{"formula": "InNbO3", "sg": "Fd-3m", "xc": "HSE06 hybrid DFT", "V/N [Å^3/atom]": 14.7}